First-principles data

We ran hybrid DFT (HSE06) on ZnIn4P4Se (R3m) and found that its theoretical smallest direct gap is 1.339 eV.

When FHOZn (R3m) (initial space group Cm) is calculated with SOGGA11, the formation energy is -1.37 eV/atom.

We ran DFT (r2SCAN) on zirconium oxide (C2/m) and found that its mean distance from the Zr site to its first shell of neighbours is 2.095 Å.

When NBT (Imm2) is calculated with SCAN+rVV10, the formation energy is -2.72 eV/atom.